Within PBEsol ΔSCF on r2SCAN+rVV10 geometries, a surface Mo atom (bonded to 10 Mo, and to Al of the adsorbate; 0.1 Å below the adsorbate-free surface's top heavy atom) beside intact adsorbed AlMe2(OiPr) on pristine Mo(110) (coverage 0.89 per nm²) (remark: its lab check passed, but had no case like this; at best metastable, as a reacted form is lower) is found to have a core-level Mo 3d5/2 binding energy (from the Fermi level, calibrated to one measured line) of 227.44 eV and a core-level Mo 3d5/2 binding-energy shift (relative to the substrate's own line) of -0.46 eV.
Within r2SCAN ΔSCF on r2SCAN+rVV10 geometries, a Mo atom (bonded to 2 O and 2 Cl, and to 2 O of the surface) of intact adsorbed MoO2Cl2 on bare monoclinic HfO2(-111) (coverage 0.76 per nm²) (remark: its lab check passed, but had no case like this; its calibration, in a metal, may not carry over; less sure, as electrons probably drifted into a level that the hole pulls down; functionals disagree widely; less sure for a transition metal in a compound) is found to have a core-level Mo 3d5/2 binding energy (from the vacuum level of the adsorbate-free surface, calibrated to one measured line) of 237.60 eV.